formula & space group & system & functional & result \\
\hline
Be$_5$PtTe$_6$ & P$\bar{4}$m2 & - & DFT (r2SCAN) & net spin moment 0.00 μB per atom \\
ordered Ge$_{0.75}$Si$_{0.25}$O$_2$ & Pmmm & temperature: 300 & DFT (r2SCAN) & largest principal value of the r2SCAN BTE lattice thermal conductivity tensor at 300 K 52.54 W/(m K); isotopically pure average lattice thermal conductivity at 300 K (r2SCAN, BTE) 40.38 W/(m K); r2SCAN BTE 4ph share of heat-carrying phonon scattering at T = 300 K 2.5 %; phonon mean free path at 50% cumulative lattice thermal conductivity at 300 K (BTE, r2SCAN) 59.6 nm; r2SCAN phonon thermal conductivity in the a direction at 300 K from Boltzmann transport theory 33.58 W/(m K); lattice thermal cond. κ$_{latt}$ ∥ b (T = 300 K, r2SCAN, Boltzmann eq.) 29.44 W/(m K) \\